CoPTe in P2₁3
functional: DFT (r2SCAN)
bulk modulus K: 126 GPa

aluminum molybdenum oxide (AlMoO₃) in R3c
functional: r2SCAN+U
bulk modulus K: 204 GPa

lithium aluminum oxide (LiAlO₂) in Ia3̄d
functional: DFT (r2SCAN)
bulk modulus K: 96 GPa

Fe₄B₆O₁₃ in Cc
functional: r2SCAN+U
bulk modulus K: 88 GPa